Task: estimate the r2SCAN+rVV10 result for the band of the skeletal bend at CH bonded to two C and Ru (mixed with the antisymmetric Ru-C stretch of CH bonded to two C and Ru; the lower in wavenumber of 2 such; 2 modes per cell) at the reacting site before the step O-Ru(C5H5)* + HCOOH → O-Ru(O2CH)* + CpH (earlier: RuCp2 binds at O-H and loses Cp as CpH) on Q³ α-cristobalite SiO₂(101) surface (4.9 SiOH nm⁻²) (1.6 nm² cell).
Answer: participation of the named motion in the band 59 %